DFT-r2SCAN gives rhombohedral barium gold gallium silicide (Ba₂Au₆GaSi₂) (R-3m) a ΔEf of -0.5 eV atom⁻¹. DFT-r2SCAN predicts that tetragonal calcium manganese cobalt silicide (CaMnCoSi₂) (I-4m2) has a stiffness matrix element C11 of 164 GPa, a stiffness matrix element C12 of 19.2 GPa, a stiffness matrix element C13 of 63.6 GPa, a stiffness matrix element C33 of 180 GPa, a stiffness matrix element C44 of 80.6 GPa and a stiffness matrix element C66 of 78.5 GPa. DFT-r2SCAN predicts that tetragonal copper tantalum fluoride (CuTaF₆) (I4/m) has a distance between the nearest tantalum and fluorine atoms of 1.91 Å and a distance between the nearest copper and fluorine atoms of 2.17 Å. DFT-r2SCAN gives monoclinic intermetallic MgFe₂Pd₈ (C2/m) a bulk modulus of 161 GPa.